First-principles data

According to r²SCAN+rVV10, the etch step (*N)(*O)2Si(NH2) + HF(g) + NH3(g) → (*N)(*O)2SiF + NH3(g) + NH3(g) (HF replacing NH2, with NH3 as the proton's relay) on amorphous Si2N2O with 1.7 NH2, 3.4 OH and 3.4 NH per nm² (at the Si that starts bonded to O at 1.63, O at 1.64, N at 1.71 and N at 1.72 Å, whose 1.71 Å bond breaks, 1.18 nm² cell) (remark: its edge-sharing tetrahedra may be unusually reactive; one patch of a glass that a learned potential made; one site of one small amorphous model; the surface is metastable, as it has a lower form) has a length of the new Si-F bond in the product of 1.59 Å.
At the r²SCAN+rVV10 level, the etch step (*C)3Si• + HF(g) → (*C)3SiF + H(g) (the dangling bond taking F from HF) on 4H-SiC(0001) surface with each topmost Si atom terminated by one H atom (0.98 nm² slab model) (remark: on the hexagonally stacked one of this polytype's two terraces) shows a length of the new Si-F bond in the product of 1.61 Å.
According to r²SCAN+rVV10, the etch step (*N)2(*NH)SiH + HF(g) + HF(g) → (*N)(*NH)SiHF + *NH + HF(g) (HF breaking the Si-N back bond (to *N), with a second HF as the proton's relay) on β-Si3N4(0001) with 6.0 Si-H and 6.0 NH per nm² (1.50 nm² cell) has a length of the new Si-F bond in the product of 1.61 Å and a length of the new N-H bond in the product of 1.01 Å.
At the r²SCAN+rVV10 level, the etch step (*Si)(*SiF)SiF2 + F2(g) → (*SiF)SiF3 + *SiF (F2 breaking the Si-Si back bond; once the site has reacted with 1 F2) on F/Si(110) at a coverage of one F on every top-layer Si atom (1.25 nm² slab model) shows a length of the new Si-F bond in the product (shorter of two) of 1.58 Å and a length of the new Si-F bond in the product (longer of two) of 1.62 Å.